Computed values

Cu3Ni4NbO12 [Im-3] by r2SCAN+U → unscreened plasma energy of free electrons 2.38 eV, sunlight absorbed by an opaque piece 64 %, daylight through a 10 nm film 69 %, mean interband ε2 from 800 to 2500 nm 15
WRh5 [Amm2] by r2SCAN → unscreened plasma energy of free electrons 5.46 eV, least unscreened plasma energy over polarisations 3.44 eV, lowest plasmon 9.99 eV, plasmonic quality −ε1/ε2 at 633 nm 0.25, sunlight absorbed by an opaque piece 28 %, daylight through a 10 nm film 9 %
CsCl-type YbIr by r2SCAN → unscreened plasma energy of free electrons 5.46 eV, lowest plasmon 12.08 eV, plasmonic quality −ε1/ε2 at 633 nm 0.69, sunlight absorbed by an opaque piece 33 %, daylight through a 10 nm film 36 %, mean interband ε2 from 800 to 2500 nm 38
Y4N3 [I4/mmm] by r2SCAN → unscreened plasma energy of free electrons 3.29 eV, least unscreened plasma energy over polarisations 3.15 eV, lowest plasmon 12.78 eV, sunlight absorbed by an opaque piece 62 %, daylight through a 10 nm film 65 %, width of hyperbolic range 0.00 eV
Tm6Ni2Sn [Immm] by r2SCAN → unscreened plasma energy of free electrons 1.59 eV, lowest plasmon 13.65 eV, plasmonic quality −ε1/ε2 at 633 nm 0.11, sunlight absorbed by an opaque piece 44 %, daylight through a 10 nm film 27 %, width of hyperbolic range 0.00 eV
Ta3C2 [P-3m1] by r2SCAN → unscreened plasma energy of free electrons 2.68 eV, least unscreened plasma energy over polarisations 1.52 eV, lowest plasmon 23.67 eV, sunlight absorbed by an opaque piece 43 %, daylight through a 10 nm film 20 %, width of hyperbolic range 0.00 eV
CaNb6Sn6 [P6/mmm] by r2SCAN → unscreened plasma energy of free electrons 2.64 eV, least unscreened plasma energy over polarisations 1.86 eV, lowest plasmon 16.81 eV, sunlight absorbed by an opaque piece 46 %, daylight through a 10 nm film 27 %, width of hyperbolic range 0.00 eV
Ba2PtIn2 [C2/m] by r2SCAN → unscreened plasma energy of free electrons 2.93 eV, least unscreened plasma energy over polarisations 1.73 eV, lowest plasmon 9.69 eV, plasmonic quality −ε1/ε2 at 633 nm 0.14, sunlight absorbed by an opaque piece 47 %, daylight through a 10 nm film 40 %